Calculated properties

formula & case & theory & remark & interatomic C-Cu distance in the activated complex (bond made by the reaction) [Å] & interatomic Ga-Cl distance in the activated complex (bond made by the reaction) [Å] & interatomic Ga-C distance in the activated complex (bond cleaved by the reaction) [Å] & ν$_{imag}$ of the transition state (lower bound) [1/cm] \\
\hline
(110) CuCl & ligand transfer Cl* + Ga(CH3)3 → CH3* + GaCl(CH3)2, which hands CH3 to a top Cu atom (originally bonded to 3 Cl), surface area of 1.60 nm² per cell & r2SCAN+rVV10 & other bonds change too; the whole slab distorted, so it may not be the real surface & 1.91 & 2.33 & 3.03 & 36 \\